Simulation summary

We ran HSE06 on r²SCAN geometries on an O atom (bonded to 4 In; 3.20 Å from the defect) at interstitial H (charge -1; as a hydroxyl; nearest metals In at 2.5 Å, In at 2.6 Å, In at 2.6 Å, In at 2.7 Å and In at 3.0 Å) in glassy In₂O₃ (remark: such values missed their lab check; a learned potential made the glass; it may ionize in a larger cell; metals trap two of the electrons, and in HSE06 such forms are almost never as stable as charge +1; includes a lasting rearrangement of the glass) and found that its NQCC C_Q for ¹⁷O is 1.23 MHz. When the gas-phase ion-pair formation e⁻ + TeMe(OSiMe3) → Te(OSiMe3)⁻ + CH3⁺ + e⁻ is calculated with r²SCAN-D4//ωB97X-D3(BJ) (remark: not checked against measurements), the thermodynamic threshold (T = 0 K) is 10.26 eV. We ran r²SCAN+rVV10 on the band of the symmetric N-H stretch of weakly hydrogen-bonded NH2 bonded to Si (one mode per cell) at the reacting site after the step N-H* + Ru(EtCp)(dmpd) → N-Ru(EtCp)* + Hdmpd (dmpd = 2,4-dimethylpentadienyl) on β-Si₃N₄(0001) functionalized with NH₂ at 6.0/nm² and NH at 6.0/nm² (supercell cross-section 1.5 nm²) (remark: such values missed their lab check in r2SCAN+rVV10; the product may have lower forms; rough for a hydrogen-bonded group) and found that its fundamental frequency in the Morse oscillator model is 3284 1/cm. When a C atom (bonded to 3 H and C; one of 2 alike) of intact adsorbed SiH3(NEt2) on amorphous HfO2 with 6.7 OH per nm² (coverage 0.84 per nm²) is calculated with r²SCAN on r²SCAN+rVV10 geometries (remark: one small patch, and a learned potential made the glass), the Bader charge on C in the ground state is 0.09 e, the Bader charge of C with the core hole (hole charge included) is -1.13 e, the adsorbate Bader electron gain in the core-hole state (overstates charge transfer) is 0.10 and the range (max − min) of C 1s shifts over like atoms in the initial-state approximation is 0.18 eV. We ran optB88-vdW//rev-vdW-DF2 on *CH₃CH + *O → *CH₃C + *OH on Rh(100) (remark: not checked against measurements) and found that its Δ_rE for separately adsorbed species is -0.84 eV. When Hf on Al's site next to Hf on Al's site in wurtzite AlN (P63mc) (charge -2, atom: Al with 4 N at 1.76 to 1.90 Å, 3.4 Å from the defect) is calculated with PBEsol ΔSCF on r²SCAN geometries (remark: such values missed their lab check, which had only other elements), the Al 2p core-level shift relative to the perfect crystal is -1.47 eV. We ran transition-state theory on HSE06-D3(BJ)//r²SCAN+rVV10 on the reaction Si2H6(g) → Si2H5* + H* (dissociative adsorption) at two top atoms that face each other across a trough (bare Si and bare Si) on otherwise H-terminated Si(110) (periodic surface cell, 1.25 nm²) (remark: r2SCAN+rVV10 missed its lab check on barriers; a barrierless path may exist) and found that its log10 of the gas-surface reaction rate in s⁻¹ per free site at a reactant gas pressure of 1 Torr and 600 °C is 4.5, its log10 of the gas-surface reaction rate in s⁻¹ per free site at a reactant gas pressure of 1 Torr and 800 °C is 4.2, its log10 of the gas-surface reaction rate in s⁻¹ per free site at a reactant gas pressure of 1 Torr and 1000 °C is 4.1, its lg(k/s⁻¹), adsorbed state → TS, at 400 °C is 11.3, its lg(k/s⁻¹), adsorbed state → TS, at 600 °C is 11.4 and its lg(k/s⁻¹), adsorbed state → TS, at 800 °C is 11.4. When the band of the antisymmetric deformation of CH3 bonded to Ga and Mo (the higher in wavenumber of 2 such; one mode per cell) at the reacting site after the step GaMe3 → GaMe2* + Me* on Mo(110) (clean) (supercell cross-section 1.1 nm²) is calculated with r²SCAN+rVV10 (remark: not checked against measurements; the product may have lower forms), the IR intensity per cell from the dynamic dipole normal to the surface is 0.8 km/mol. When 4H-SiC:Be (P63mc, 1.56% of C sites, [Be] = 7.6×10²⁰ cm⁻³) (uncharged dopants in a regular array, each on a quasi-cubic site next to 4 silicon atoms, r2SCAN lattice as before doping, 3m symmetry at the dopant, SOC ignored) is calculated with r²SCAN (remark: not checked against measurements; another form is close in energy, and other methods may prefer it; one dopant per cell can't show mixed charge states), the number of itinerant carriers in the host bands per dopant is 0.00. When the product complex of the gas-phase ligand exchange NiH(tmeda)Cl + SiH4 → NiH2(tmeda) + SiH3Cl (triplet; tmeda: tetramethylethylenediamine) is calculated with ωB97X-V, the r(Ni–Si) for the extra bond linking the two reactants is 2.59 angstrom, the Mayer bond order for the additional inter-reactant Ni-Si bond is 0.35, the r(Ni–H) for the extra bond linking the two reactants is 1.84 angstrom, the Mayer bond order for the additional inter-reactant Ni-H bond is 0.22, the sum of Hirshfeld atomic charges Σq over the fragment from reactant 1 is 0.11 e and the net unpaired spin population on the atoms from the first reactant is 1.88. When the ligand transfer Cl* + CH3COOH → CH3COO* + HCl, which hands CH3COO to a top Ni atom (originally bonded to 5 Cl) on NiCl2(10-14) (1.44 nm² cell) is calculated with r²SCAN+rVV10, the TS Bader partial charge on the reacting Ni atom is 1.18 e, the TS Bader partial charge on the reacting Cl atom is -0.29 e and the TS Bader partial charge on the reacting H atom is 0.37 e. We ran PBEsol on HSE06 geometries on La on Al's site next to Y on Al's site in α-Al2O3 (R-3c) (charge +2, spin 1, about C1 symmetry, nucleus: La with 10 O at 2.14 to 2.97 Å, part of the defect, 4.21 Å from the atom with the most spin) (remark: the isotropic part lacks core polarization) and found that its ¹³⁹La Fermi contact hyperfine coupling is 24.0 MHz and its anisotropic ¹³⁹La hyperfine coupling constant b (A∥ = a + 2b) is 23.7 MHz. We ran ωB97M-V//ωB97X-D3(BJ) on the gas-phase ion-pair formation e⁻ + NbCl5(NMe3) → NbCl5⁻ + NMe3⁺ + e⁻ (remark: not checked against measurements) and found that its thermodynamic threshold (T = 0 K) is 5.28 eV. We ran r²SCAN+rVV10 on a surface O atom (bonded to 3 Zr, and to Hf of the adsorbate; 1.0 Å below the adsorbate-free surface's top heavy atom) beside intact adsorbed Hf(OMe)4 on hydroxylated monoclinic ZrO₂(1̄11) surface (4.5 bridging OH/nm²) (surface coverage 0.75 nm⁻²) (remark: a bond of the surface opens) and found that its distance from O to its nearest bonded Zr neighbour is 2.20 angstrom, its largest bond length d(O–Zr) is 2.34 angstrom and its O–Hf bond length to the adsorbate is 2.13 angstrom. We ran r²SCAN on aluminum phosphide (AlP) (F4̄3m, No. 216) (stretched along [110], otherwise unconstrained) and found that its dilatation at 1% applied strain in tension is 0.5 %, its dilatation at 2.5% applied strain in tension is 1.2 %, its dilatation at 5% applied strain in tension is 2.3 %, its dilatation at 7.5% applied strain in tension is 3.3 %, its dilatation at 10% applied strain in tension is 4.2 % and its dilatation at 12.5% applied strain in tension is 4.9 %. When N on Ge's site next to Si on Ge's site in diamond-cubic Ge (Fd-3m) (at the measured lattice, charge -1, Cs symmetry, local vibrational mode: the 3rd highest of 5, mainly a stretch of Ge-Si) is calculated with r²SCAN, the isotopic shift Δν in the harmonic approximation (³⁰Si relative to ²⁸Si at the Si atom of the defect) is -9.7 1/cm.